Crystal & System & Method & Remark & Initial-state energy on the reaction path, measured from the bare neutral dangling bond and isolated H$_{2}$S [eV] & Formation energy of the final state from the neutral dangling bond and gas-phase H$_{2}$S [eV] \\
\hline
Si dangling bond (two Si and one O back bonds) near the interface of HfO$_{2}$ on Si(001) with a SiO$_{2}$ interlayer & 0.6 Å into the Si from interface 1, the upper (001) face of Si against SiO2, total charge 0, reaction: Si• + H2S → Si-SH + H & r²SCAN+rVV10 & one path at one site in one model; the released atom ends up bonded, not free; not checked against measurements & 0.38 & -0.68 \\